Computed values

compound	case	method	remark	substitutional formation energy referenced to bulk Sn and bulk Ta [eV]
Ta-site Sn in amorphous Ru$_{50}$Ta$_{50}$	site-averaged	PBEsol on r²SCAN geometries	not checked against measurements; a learned potential made the glass; only 2 sites gave a value	0.49